Calculated properties

According to r²SCAN, Co at the Σ13 (320)[001] symmetric tilt grain boundary in fcc Cu (replacing copper 1.7 Å from the grain-boundary plane, one solute atom for every 0.69 nm²) (remark: this method missed its lab check) has an impurity segregation energy with respect to the substitutional position in bulk Cu (negative = attractive) of 0.01 eV.